Simulation summary

We ran DFT (r2SCAN) on Rh4TiMg2Ge (space group #123) and found that its absorptive part of the interband relative permittivity at 0.5 eV is 23, its absorptive part of the interband relative permittivity at 0.75 eV is 26, its absorptive part of the interband relative permittivity at 1 eV is 24, its absorptive part of the interband relative permittivity at 1.25 eV is 25, its absorptive part of the interband relative permittivity at 1.5 eV is 21 and its absorptive part of the interband relative permittivity at 2 eV is 21. We ran DFT (r2SCAN) on Ga2Cs3F9 (space group #194) and found that its compression modulus is 25 GPa. When TiZr2Se6 (space group #12) is calculated with r2SCAN+rVV10, the me* along b is 0.38 m0, the me* at 21° from [101] is 0.80 m0 and the me* at 5° from [10−1] is 1.7 m0. When WLu2O6 (space group #15) is calculated with DFT (r2SCAN), the m*_DOS (electrons) is 9.6 m0, the Nc at 300 K is 7.4e+20 cm⁻³, the energy separation to the next conduction band is 0.00 eV, the hole effective mass is 2.6 m0, the mh* (DOS) is 6.5 m0 and the effective density of states in the valence band at 300 K is 4.2e+20 cm⁻³. When SrMgCu (space group C2/m) is calculated with DFT (r2SCAN), the absorptive part of the interband relative permittivity at 3 eV is 5.0 and the absorptive part of the interband relative permittivity at 5 eV is 2.3. We ran DFT (r2SCAN) on Au3Pd2Ba3 (space group #63) and found that its L* is 68, its color coordinate a* is 2, its b* (CIELAB color) is 0.00 and its CIE 1976 a,b chroma is 2. When CmBr2Cl (space group #6) is calculated with hybrid DFT (HSE06), the calculated energy band gap is 4.64 eV. We ran r2SCAN+rVV10 on C10H10FeN4O10 (space group #2) and found that its on-site magnetic moment m_Fe is 3.45 μB.